Within DFT-HSE06, SrY₂H₈ (space group #123) is found to have a theoretical minimum direct energy gap of 0.363 eV and a hole effective mass (harmonic mean over directions) of 0.291 m0.
Ag3In2Sn3 (space group R-3m) was studied in r2SCAN+rVV10, where its formation energy from the elements equals 0.11 eV per atom.
Cu2SrSe2 (space group P-3m1) was studied in RPA@r2SCAN (remark: doubtful: it includes the strain energy of another functional's geometry), where its formation energy from the elements equals -1.04 eV per atom.
Within DFT-PBEsol, In₃PAs₂ (space group #119) is found to have a lowest optical-branch frequency at the BZ center (negative for an imaginary mode) of 49.07 cm⁻¹.